First-principles data

HSE predicts that Mg on Si's site next to a vacancy of O in α-quartz SiO2 (P3221) (charge +1, spin 1/2, about C1 symmetry, nucleus: Si with 4 O at 1.59 to 1.67 Å, 1.67 Å from the atom with the most spin) (remark: HSE06, which gave the structure, may spread the hole too far; the isotropic part lacks core polarization) has a ²⁹Si principal hyperfine coupling constant (smallest in magnitude) of 30.9 MHz, a ²⁹Si principal hyperfine coupling constant (intermediate in magnitude) of 33.0 MHz and a ²⁹Si principal hyperfine coupling constant of largest magnitude of 34.0 MHz.
GGA-PBEsol gives anatase TiO2:Al,Ta (1 Al and 1 Ta at Ti sites, 16-formula-unit cell) (lowest arrangement found, stress-free, space group Pmm2, the ideal anatase cell's axes a ≤ b) (remark: not checked against measurements) an a-axis length of 3.770 Å, a unit-cell dimension b of 3.771 Å, a unit-cell dimension c of 9.568 Å and a V/Z of 34.01 Å³.
B2GP-PLYP-D3(BJ)//ωB97X-D3(BJ) predicts that the gas-phase dissociative ionization e⁻ + In(OiPr)2 → In(OiPr)⁺ + OiPr + 2 e⁻ (remark: not checked against measurements) has a thermochemical onset at 0 K of 9.52 eV.
scalar-relativistic PBE0 predicts that a pair of neutral Rb and Rh atoms in vacuum (lowest electronic state found, spin-unrestricted) (remark: unlike r2SCAN's) has a net unpaired electron count at an internuclear distance of 0.4 Å of 2.
HSE06 ΔSCF on r2SCAN+rVV10 geometries predicts that a Sn atom (bonded to 4 N, and to O of the surface) of intact adsorbed Sn(NMe2)4 on amorphous HfO2 with 6.7 OH per nm² (coverage 0.84 per nm²) (remark: not checked against measurements; one small patch, and a learned potential made the glass; at best metastable, as a reacted form is lower; a bond of the surface opens) has a core-level Sn 3d5/2 binding-energy shift (relative to Sn bonded to 4 N in gaseous Sn(NMe2)4) of -0.35 eV.
transition-state theory on r2SCAN+rVV10 gives a single Al adatom at a B-type step on Al(111) with Si in every other edge site (remark: this method missed its lab check on barriers; the added element's arrangement is assumed; only a scale, as the barrier is under 3 kT) a hop-over (roll-over) step-descent rate per path at 25 °C of 1.6e+12 s⁻¹, a hop-over (roll-over) step-descent rate per path at 100 °C of 1.7e+12 s⁻¹, a hop-over (roll-over) step-descent rate per path at 250 °C of 2e+12 s⁻¹ and a hop-over (roll-over) step-descent rate per path at 400 °C of 2.1e+12 s⁻¹.
rev-vdW-DF2 gives NH3 adsorbed on the (10-12) facet of TaSi2 with Si as the terminating layer (remark: this method missed its lab check on binding energies) a ΔG_ads (harmonic approximation, 200 °C, 10 Pa) of 0.31 eV, a ΔG_ads (harmonic approximation, 300 °C, 10 Pa) of 0.54 eV and a ΔG_ads (harmonic approximation, 400 °C, 10 Pa) of 0.77 eV.
r2SCAN-D4//PBE0-D3(BJ) gives gaseous MoBr4 (10 Pa in 100 Pa of N2) (remark: not checked against measurements; a ground state's spin is unsure) a common logarithm of the equilibrium monomer content at 100 °C, as a fraction of formula units of 0.0, a common logarithm of the equilibrium monomer content at 200 °C, as a fraction of formula units of 0.0, a common logarithm of the equilibrium monomer content at 300 °C, as a fraction of formula units of 0.0 and a common logarithm of the equilibrium monomer content at 400 °C, as a fraction of formula units of 0.0.